DFT results

Crystal & Case & Method & Remark & Defect formation energy, q = 0 [eV] & Defect formation energy, q = -1 [eV] & Defect formation energy, q = -2 [eV] \\
\hline
interstitial O2 in a-InGaZnO4 (cooling rate 270 K/ps) & adjacent to a void, where the charge 0 state is a triplet O2 molecule with no metal bound to either O, Fermi energy at the conduction band edge, relative to gaseous O2 & HSE06 (relaxed in HSE06) & a learned potential made the glass; not checked against measurements, and a related check on crystals missed; without dispersion; one site in one model & 0.90 & -0.11 & -0.44 \\